formula	symmetry	case	lab value	functional	remark	result
orthorhombic GeTeO<sub>4</sub>	Cmmm, No. 65	on the lattice of SnTeO4	-	MACE-MPA-0+D3(BJ) (machine-learned potential)	without LO-TO splitting	maximum zone-center phonon frequency (no LO-TO splitting) 521 cm^-1
cubic Sc<sub>3</sub>BSn	Pm-3m, No. 221	+2% uniaxial strain along [111], other dimensions held	-	DFT-LDA	-	strain energy 4.110 meV per atom; applied uniaxial stress (σ > 0 for tension) 3.452 GPa
cubic AgK<sub>2</sub>SbBr<sub>6</sub>	Fm-3m, No. 225	at 3 GPa	-	HSE06@PBE	-	theoretical E<sub>g</sub> 1.30 eV
trigonal Ge<sub>3</sub>As<sub>4</sub>	P31c, No. 159	-	-	DFT-LDA	doubtful: it includes the strain energy of another functional's geometry	formation energy 0.14 eV atom⁻¹
orthorhombic TaTiO<sub>4</sub>	Pmn2<sub>1</sub>, No. 31	-	-	vdW-DF	-	magnetization M 0.12 Bohr magnetons per atom
PbSn	P4/mmm	-	-	optB88-vdW	-	mean atomic volume 33.4 Å3/atom
zincblende ZnS	-	-0.5% uniaxial strain along [110]	unstrained ZnS (β, F-43m): band gap = 3.6 eV (0 K)	WC	-	theoretical E<sub>g</sub> 2.26 eV
defect chalcopyrite Ga<sub>2</sub>ZnSe<sub>4</sub>	-	-	-	PET-OMAD-S (machine-learned potential)	-	mean atomic volume 23.5 Å3/atom
trigonal NbSiC<sub>2</sub>	P3m1, No. 156	-	-	LAK	doubtful: it includes the strain energy of another functional's geometry	formation energy -0.04 eV atom⁻¹
orthorhombic TiSeS	Imma, No. 74	-	-	DFT (PBE)	-	theoretical E<sub>g</sub> 0.00 eV
trigonal Co<sub>9</sub>NbTa<sub>2</sub>	P-3m1, No. 164	-	-	DFT (PBEsol)	-	mean atomic volume 11.5 Å3/atom
In2AlAsSb2	Pm	+1% biaxial strain in the (010) plane, other dimensions held	-	DFT (PBE)	-	strain energy 2.046 meV per atom; mean in-plane normal stress in the tension-positive convention 1.020 GPa